At the r2SCAN level, an In atom (neighbours O at 2.07, 2.12, 2.17, 2.20 and 2.22 Å; nearest metal Zn at 2.89 Å; 3.71 Å from the defect) at an O vacancy holding one H (charge 0; as H on metal; the missing O was bonded to 3 In; nearest metals In at 1.8 Å, In at 2.0 Å, In at 2.2 Å, Zn at 3.1 Å and Zn at 3.3 Å) in low-density amorphous InGaZnO<sub>4</sub> (4.75 g/cm³) (remark: a learned potential made the glass; it may ionize in a larger cell; this form is never the stable one in HSE06) shows a net s spin on the atom (in its PAW sphere) of 0.001 electrons, a net p spin on the atom (in its PAW sphere) of 0.000 electrons and a net d spin on the atom (in its PAW sphere) of 0.000 electrons.